DFT results

Formula; Space group; System; Method; Calculated gap between filled and empty levels [eV]
CsKZnSn intermetallic; Ama2; neutral Zn vacancy, periodic cell with 32 atoms; optPBE-vdW; 0.172
Pb3SnSe2Te2; P4mm; neutral Te vacancy (next to 6 Pb), 32-atom cell; HSE06; 0.000
SnSiGe₂; P4̄m2; Sb replacing Sn (site 1 of 2), doped with 25% antimony; vdW-DF3-opt1; 0.000
β-MgMoO4; C2/m; Au substituting for Mo (site 1 of 2), 1 in 4; TASK; 0.863